[r2SCAN] Ca3Pt4Si2 (C2/m): shortest interatomic contact = 2.332 Å
[r²SCAN+D4] Cu2SiSe3 (100) (Cmc2_1), 17.2 Å thick film (remark: doubtful: it includes the strain energy of another functional's geometry): surface energy σ = 0.34 J/m^2
[PBEsol] gillardite (H6Cu3NiO6Cl2): density of states within about 0.4 eV of the Fermi energy = 0.296 states/eV per atom, spin polarisation of the electronic states near the Fermi level = 19.81 %, largest single-site spin moment (m_max) = 1.359 μB
[LDA] Sn4CuNi2 (10-11) (R-3m), 7.1 Å thick film: density of states within about 0.2 eV of the Fermi energy = 0.459 states/eV per atom
[PBEsol] Ca2Sb2O2Se3 (C2/m): onset energy of strong light absorption (abs. coeff. 10/μm) = 1.262 eV, optical reflectance for 589 nm light = 47.98 %, n at 589 nm = 3.967, Im(ñ) at 589 nm = 2.415, n at 193 nm = 1.648, Im(ñ) at 193 nm = 1.900
[HSE06] ZnNi4O8 (R-3m) (remark: not the ground state): largest single-site spin moment (m_max) = 1.735 μB
[mBEEF] Pt2IrY3Mg3 (P31m), neutral Mg vacancy, 27-atom cell, chemical potentials of the pure elements (remark: doubtful: it includes the strain energy of another functional's geometry): ΔEf = 1.83 eV
[HSE06] CuPt5 (110) (C2/m), 8.0 Å thick film: work function = 5.24 eV